| crystal | case | functional | remark | mean energy of the lowest majority-spin Ce f level in the conduction band (above the valence band edge) [eV] | bottom of the lowest majority-spin Ce f level in the conduction band (above the valence band edge) [eV] | top of the lowest majority-spin Ce f level in the conduction band (above the valence band edge) [eV] | filling of the lowest majority-spin Ce f level in the conduction band [%] | share on Ce of the lowest majority-spin Ce f level in the conduction band [%] |
|---|---|---|---|---|---|---|---|---|
| Ce-doped InGaZnO4 (R3m, 6.25% of Ga sites, 7.7×10²⁰ cm⁻³) | crystal with Ga and Zn in separate layers, periodic array of neutral dopants, at the undoped r2SCAN lattice, no spin-orbit coupling | TASK on r2SCAN geometries | not checked against measurements; its carriers are neither clearly free nor bound | 3.10 | 3.04 | 3.13 | 91 | 84 |
| cerium-doped α-Ga2O3 (R-3c), 3.12% Ga-site substitution, 1.3×10²¹ cm⁻³ | periodic array of neutral dopants, at the undoped r2SCAN lattice, no spin-orbit coupling | r2SCAN | not checked against measurements; dopant states pin the Fermi level, so the carrier count is an estimate; the valence band edge is ill-defined | 4.16 | 4.14 | 4.16 | 91 | 97 |